First-principles data

1. hafnium zirconium oxide HfZrO₄ in Pc, no. 7, rhodium atom occupying a hafnium lattice site (Rh_Hf), μ_tot(q = -2) = 1 μB, μ_tot(q = -3) = 0 μB, q = -2 in a metastable atomic configuration: DD-r2SCAN (remark: the host also self-traps holes; such values missed their lab check) PL band width W(0 K) for hole capture by the -3 state 0.51 eV
2. vacancy-compensated Nd-doped Pca2₁ ZrO₂, Nd on 6.25% of cation sites and vacancies on 1.56% of O sites, (111)-oriented film, ε = -2% (biaxial), one Zr₃₀Nd₂O₆₃ special quasirandom structure, monodomain, x1 along the long cell axis, x3 along P referenced to fluorite: r2SCAN+rVV10 (remark: not checked against measurements) elastic constant C44 78 GPa, elastic constant C55 74 GPa, elastic constant C66 108 GPa